Computed values

r2SCAN with half a core hole run on underdense amorphous InGaZnO4 of density 5.24 g/cm³, O atom (of a hydroxyl; neighbours Zn at 2.12 Å (which has 4 O), In at 2.25 Å (5 O), In at 2.40 Å (6 O); H at 0.970 Å; 0.97 Å from the defect) at interstitial H (charge +1; as a hydroxyl; nearest metals In at 2.8 Å, Zn at 2.9 Å, In at 3.0 Å, Zn at 3.0 Å and In at 3.1 Å), 1 eV broadening, energy scale calibrated to ZnO's measured peak (remark: such values missed their lab check; a learned potential made the glass; includes a lasting rearrangement of the glass) finished: oxygen K-edge XAS onset (0.25 Mb cross-section threshold) = 533.03 eV, spectral centroid Ec of the oxygen K-edge absorption in the range 528 to 548 eV = 539.71 eV, E_peak (O K-edge XAS, peak 1 of 4) = 536.1 eV, energy of the 2nd of 4 peaks in the O K-edge XANES = 538.7 eV, O K-edge XAS peak energy E_peak (3rd of 4) = 543.5 eV, photon energy of the 4th of 4 absorption maxima at the oxygen K edge = 546.1 eV
r2SCAN with half a core hole run on amorphous In-Ga oxide (In:Ga = 1:1), O atom (neighbours Ga at 1.93 Å (which has 4 O), In at 2.08 Å (5 O), In at 2.22 Å (6 O), In at 2.32 Å (6 O); 2.05 Å from the defect) at an O vacancy (charge +2; the missing O was bonded to 4 In; nearest metals In at 2.1 Å, In at 2.2 Å, In at 2.5 Å, In at 2.7 Å and Ga at 3.7 Å), 1 eV broadening, energy scale calibrated to ZnO's measured peak (remark: such values missed their lab check; a learned potential made the glass) finished: oxygen K-edge XAS onset (0.25 Mb cross-section threshold) = 531.93 eV, spectral centroid Ec of the oxygen K-edge absorption in the range 528 to 548 eV = 538.64 eV, E_peak (O K-edge XAS, peak 1 of 3) = 534.8 eV, energy of the 2nd of 3 peaks in the O K-edge XANES = 537.5 eV, O K-edge XAS peak energy E_peak (3rd of 3) = 545.5 eV
r2SCAN with half a core hole run on a-In2O3, O atom (neighbours In at 2.09 Å (which has 6 O), In at 2.09 Å (5 O), In at 2.23 Å (5 O); 3.59 Å from the defect) at an O vacancy (charge +2; the missing O was bonded to 3 In; nearest metals In at 2.5 Å, In at 2.9 Å, In at 3.2 Å, In at 3.6 Å and In at 3.8 Å), 1 eV broadening, energy scale calibrated to ZnO's measured peak (remark: such values missed their lab check; a learned potential made the glass; includes a lasting rearrangement of the glass) finished: oxygen K-edge XAS onset (0.25 Mb cross-section threshold) = 531.06 eV, spectral centroid Ec of the oxygen K-edge absorption in the range 528 to 548 eV = 538.22 eV, E_peak (O K-edge XAS, peak 1 of 4) = 532.9 eV, energy of the 2nd of 4 peaks in the O K-edge XANES = 537.5 eV, O K-edge XAS peak energy E_peak (3rd of 4) = 540.0 eV, photon energy of the 4th of 4 absorption maxima at the oxygen K edge = 545.0 eV
r2SCAN with a full core hole run on amorphous phase of In-Ga-Zn-O with 1:3:6 cation stoichiometry, hydroxyl's O at interstitial H (charge +1) (remark: such values missed their lab check; a learned potential made the glass; some sites aren't minima in HSE06; some sites include a lasting rearrangement of the glass) finished: onset energy E_onset of the O K absorption edge at 0.25 Mb (average of the 3 sites with a first coordination shell of 3 Zn, 1 eV broadening, calibrated against the measured ZnO peak) = 533.74 eV, mean O K-edge centroid energy for 15 sites (528–548 eV window, 1 eV broadening, calibrated against the experimental ZnO peak) = 539.48 eV, O K-edge absorption centroid (528–548 eV, 1 eV broadening, calibrated to the measured ZnO peak, minimum over 15 sites) = 539.03 eV, O K-edge XANES centroid energy (max. of 15 sites, range 528–548 eV, broadening 1 eV, calibrated to the expt. ZnO peak) = 539.88 eV, 1σ spread of the O K-edge absorption centroid over 15 sites = 0.26 eV, centre of gravity of the oxygen K-edge absorption spectrum in the range 528–548 eV (broadened by 1 eV, calibrated to the experimental ZnO peak), mean for the 3 sites with 1 Ga and 1 Zn nearest neighbours = 539.55 eV
r2SCAN with a full core hole run on amorphous In-Zn oxide (In:Zn = 1:3), O atom (of those within 4 Å) whose 1s level changes most at an O vacancy (charge +2) (remark: such values missed their lab check; a learned potential made the glass; some sites include a lasting rearrangement of the glass) finished: onset energy E_onset of the O K absorption edge at 0.25 Mb (average of the 3 sites with a first coordination shell of 4 Zn, 1 eV broadening, calibrated against the measured ZnO peak) = 531.43 eV, mean O K-edge centroid energy for 16 sites (528–548 eV window, 1 eV broadening, calibrated against the experimental ZnO peak) = 538.49 eV, O K-edge absorption centroid (528–548 eV, 1 eV broadening, calibrated to the measured ZnO peak, minimum over 16 sites) = 538.00 eV, O K-edge XANES centroid energy (max. of 16 sites, range 528–548 eV, broadening 1 eV, calibrated to the expt. ZnO peak) = 538.92 eV, 1σ spread of the O K-edge absorption centroid over 16 sites = 0.26 eV, centre of gravity of the oxygen K-edge absorption spectrum in the range 528–548 eV (broadened by 1 eV, calibrated to the experimental ZnO peak), mean for the 4 sites with 2 In and 2 Zn nearest neighbours = 538.28 eV
r2SCAN with half a core hole run on amorphous phase of In-Ga-Zn-O with 3:1:1 cation stoichiometry, O atom (neighbours Ga at 1.86 Å (which has 4 O), Ga at 2.06 Å (4 O), In at 2.18 Å (6 O), In at 2.33 Å (6 O); 2.35 Å from the defect) at an O vacancy (charge 0; the missing O was bonded to 1 In and 2 Ga; nearest metals Ga at 1.6 Å, In at 1.7 Å, Ga at 2.4 Å, Zn at 2.6 Å and In at 3.4 Å), 1 eV broadening, energy scale calibrated to ZnO's measured peak (remark: such values missed their lab check; a learned potential made the glass) finished: oxygen K-edge XAS onset (0.25 Mb cross-section threshold) = 532.36 eV, spectral centroid Ec of the oxygen K-edge absorption in the range 528 to 548 eV = 538.51 eV, E_peak (O K-edge XAS, peak 1 of 2) = 534.4 eV, energy of the 2nd of 2 peaks in the O K-edge XANES = 539.1 eV
LAK with a full core hole on r2SCAN geometries run on amorphous In-Ga-Zn oxide (In:Ga:Zn = 5:1:6), O atom (neighbours Zn at 1.99 Å (which has 4 O), Zn at 2.05 Å (4 O), In at 2.12 Å (5 O), In at 2.20 Å (6 O)), defect-free, quenched sample 1, 1 eV broadening, energy scale calibrated to ZnO's measured peak (remark: such values missed their lab check; a learned potential made the glass) finished: oxygen K-edge XAS onset (0.25 Mb cross-section threshold) = 531.86 eV, spectral centroid Ec of the oxygen K-edge absorption in the range 528 to 548 eV = 538.42 eV, E_peak (O K-edge XAS, peak 1 of 2) = 534.2 eV, energy of the 2nd of 2 peaks in the O K-edge XANES = 538.4 eV
LAK with a full core hole on r2SCAN geometries run on amorphous In-Ga-Zn oxide (In:Ga:Zn = 2:1:1), O atom (neighbours In at 2.07 Å (which has 5 O), In at 2.11 Å (5 O), In at 2.18 Å (6 O)), defect-free, quenched sample 1, 1 eV broadening, energy scale calibrated to ZnO's measured peak (remark: such values missed their lab check; a learned potential made the glass) finished: oxygen K-edge XAS onset (0.25 Mb cross-section threshold) = 530.79 eV, spectral centroid Ec of the oxygen K-edge absorption in the range 528 to 548 eV = 538.12 eV, E_peak (O K-edge XAS, peak 1 of 3) = 532.6 eV, energy of the 2nd of 3 peaks in the O K-edge XANES = 537.3 eV, O K-edge XAS peak energy E_peak (3rd of 3) = 539.6 eV
r2SCAN with a full core hole run on amorphous In-Ga-Zn oxide (In:Ga:Zn = 2:1:2), O atom (neighbours Zn at 1.85 Å (which has 4 O), Zn at 1.90 Å (4 O), In at 2.11 Å (5 O)), defect-free, quenched sample 4, 1 eV broadening, energy scale calibrated to ZnO's measured peak (remark: such values missed their lab check; a learned potential made the glass) finished: oxygen K-edge XAS onset (0.25 Mb cross-section threshold) = 531.50 eV, spectral centroid Ec of the oxygen K-edge absorption in the range 528 to 548 eV = 538.42 eV, E_peak (O K-edge XAS, peak 1 of 3) = 534.6 eV, energy of the 2nd of 3 peaks in the O K-edge XANES = 537.4 eV, O K-edge XAS peak energy E_peak (3rd of 3) = 541.3 eV
r2SCAN with half a core hole run on amorphous phase of In-Ga-Zn-O with 1:3:2 cation stoichiometry, O atom (neighbours Ga at 1.85 Å (which has 5 O), Zn at 1.92 Å (4 O), Zn at 1.94 Å (4 O)), defect-free, quenched sample 3, 1 eV broadening, energy scale calibrated to ZnO's measured peak (remark: such values missed their lab check; a learned potential made the glass) finished: oxygen K-edge XAS onset (0.25 Mb cross-section threshold) = 532.19 eV, spectral centroid Ec of the oxygen K-edge absorption in the range 528 to 548 eV = 539.02 eV, E_peak (O K-edge XAS, peak 1 of 3) = 535.3 eV, energy of the 2nd of 3 peaks in the O K-edge XANES = 542.5 eV, O K-edge XAS peak energy E_peak (3rd of 3) = 545.0 eV
LAK with a full core hole on r2SCAN geometries run on amorphous In-Ga-Zn oxide (In:Ga:Zn = 4:1:1), O atom (of a hydroxyl; neighbours Zn at 1.99 Å (which has 5 O), Ga at 2.07 Å (5 O), In at 2.24 Å (6 O); H at 1.025 Å; 1.03 Å from the defect) at interstitial H (charge +1; as a hydroxyl; nearest metals Zn at 2.3 Å, In at 2.6 Å, Ga at 2.7 Å, In at 2.7 Å and In at 2.9 Å), 1 eV broadening, energy scale calibrated to ZnO's measured peak (remark: such values missed their lab check; a learned potential made the glass; includes a lasting rearrangement of the glass) finished: oxygen K-edge XAS onset (0.25 Mb cross-section threshold) = 533.30 eV, spectral centroid Ec of the oxygen K-edge absorption in the range 528 to 548 eV = 539.95 eV, E_peak (O K-edge XAS, peak 1 of 2) = 534.4 eV, energy of the 2nd of 2 peaks in the O K-edge XANES = 540.7 eV
r2SCAN with a full core hole run on amorphous In-Ga oxide (In:Ga = 3:1), O atom (of a hydroxyl; neighbours In at 2.19 Å (which has 6 O), In at 2.29 Å (6 O), In at 2.33 Å (6 O); H at 0.992 Å; 0.99 Å from the defect) at interstitial H (charge +1; as a hydroxyl; nearest metals In at 2.7 Å, In at 2.8 Å, In at 2.8 Å, In at 3.0 Å and In at 3.0 Å), 1 eV broadening, energy scale calibrated to ZnO's measured peak (remark: such values missed their lab check; a learned potential made the glass; includes a lasting rearrangement of the glass) finished: oxygen K-edge XAS onset (0.25 Mb cross-section threshold) = 532.73 eV, spectral centroid Ec of the oxygen K-edge absorption in the range 528 to 548 eV = 539.27 eV, E_peak (O K-edge XAS, peak 1 of 2) = 534.6 eV, energy of the 2nd of 2 peaks in the O K-edge XANES = 538.0 eV
r2SCAN with a full core hole run on amorphous In-Ga-Zn oxide (In:Ga:Zn = 10:1:1), O atom (neighbours Ga at 1.88 Å (which has 4 O), In at 2.05 Å (5 O), Zn at 2.18 Å (5 O), In at 2.22 Å (6 O)), defect-free, quenched sample 4, 1 eV broadening, energy scale calibrated to ZnO's measured peak (remark: such values missed their lab check; a learned potential made the glass) finished: oxygen K-edge XAS onset (0.25 Mb cross-section threshold) = 532.23 eV, spectral centroid Ec of the oxygen K-edge absorption in the range 528 to 548 eV = 538.62 eV, E_peak of the O K-edge absorption (single peak) = 535.5 eV
LAK with a full core hole on r2SCAN geometries run on amorphous phase of In-Ga-Zn-O with 1:1:2 cation stoichiometry, O atom (neighbours Zn at 2.00 Å (which has 4 O), In at 2.17 Å (5 O), In at 2.27 Å (5 O), In at 2.28 Å (5 O); 2.82 Å from the defect) at an O vacancy (charge +2; the missing O was bonded to 1 In, 1 Ga and 2 Zn; nearest metals Zn at 1.8 Å, In at 2.3 Å, Zn at 2.5 Å, Zn at 3.0 Å and Ga at 3.1 Å), 1 eV broadening, energy scale calibrated to ZnO's measured peak (remark: such values missed their lab check; a learned potential made the glass; includes a lasting rearrangement of the glass) finished: oxygen K-edge XAS onset (0.25 Mb cross-section threshold) = 531.22 eV, spectral centroid Ec of the oxygen K-edge absorption in the range 528 to 548 eV = 538.08 eV, E_peak (O K-edge XAS, peak 1 of 3) = 532.4 eV, energy of the 2nd of 3 peaks in the O K-edge XANES = 534.4 eV, O K-edge XAS peak energy E_peak (3rd of 3) = 537.0 eV
r2SCAN with a full core hole run on amorphous phase of In-Ga-Zn-O with 1:2:1 cation stoichiometry, O atom (neighbours Ga at 1.85 Å (which has 4 O), Ga at 1.89 Å (4 O), Ga at 1.91 Å (5 O)), defect-free, quenched sample 1, 1 eV broadening, energy scale calibrated to ZnO's measured peak (remark: such values missed their lab check; a learned potential made the glass) finished: oxygen K-edge XAS onset (0.25 Mb cross-section threshold) = 533.30 eV, spectral centroid Ec of the oxygen K-edge absorption in the range 528 to 548 eV = 538.96 eV, E_peak (O K-edge XAS, peak 1 of 2) = 534.7 eV, energy of the 2nd of 2 peaks in the O K-edge XANES = 537.7 eV
LAK with a full core hole on r2SCAN geometries run on a-Ga2O3, O atom (neighbours Ga at 1.84 Å (which has 4 O), Ga at 1.86 Å (4 O), Ga at 1.91 Å (5 O)), defect-free, quenched sample 1, 1 eV broadening, energy scale calibrated to ZnO's measured peak (remark: such values missed their lab check; a learned potential made the glass) finished: oxygen K-edge XAS onset (0.25 Mb cross-section threshold) = 532.93 eV, spectral centroid Ec of the oxygen K-edge absorption in the range 528 to 548 eV = 538.84 eV, E_peak (O K-edge XAS, peak 1 of 2) = 535.7 eV, energy of the 2nd of 2 peaks in the O K-edge XANES = 539.3 eV